DFT results

Crystal & Space group & System & Theory & Result \\
\hline
phi-Mn$_3$Al$_{10}$ & - & Co$_{\mathrm{Al}}$ center (12-fold site), 1 in 20 & r2SCAN & density of states within about 0.4 eV of the Fermi level 0.445 states/eV per atom; spin polarisation near the Fermi level -26.15 %; net spin moment of the cell 14.43 μB; largest spin moment on one atom 2.501 μB \\
ZrTaSn$_2$S$_8$ & No. 10 & neutral V$_{\mathrm{S}}$ center (site 1 of 4), 24-atom cell & rev-vdW-DF2 & density of states within about 0.4 eV of the Fermi level 0.259 states/eV per atom \\